DFT results

| formula | system | theory | remark | electrostatic potential difference (top vacuum minus bottom vacuum) [V] |
|---|---|---|---|---|
| WS2 monolayer supported on a polar α-In2Se3-like Ga2S3 monolayer | 2×2/√3×√3 interface, twist θ = 30°, polar sheet strained to commensurability, its P away from WS2, contact on its CN = 6 side | HSE06-D3(BJ) on r2SCAN+rVV10 geometries | not checked against measurements | -1.583 |
| SnS2 monolayer supported on a polar α-In2Se3-like Ga2S3 monolayer | 1×1 polar layer strained to the 1×1 SnS2 lattice, with its polarization and tetrahedrally coordinated side toward the overlayer | HSE06-D3(BJ) on r2SCAN+rVV10 geometries | not checked against measurements | 1.578 |
| MoS2 monolayer on a polar CuInP2Se6 monolayer | commensurate 2×2 on 1×1 cell with the polar layer strained, its dipole moment away from MoS2, contact on the side without Cu | HSE06-D3(BJ) on r2SCAN+rVV10 geometries | not checked against measurements | -0.414 |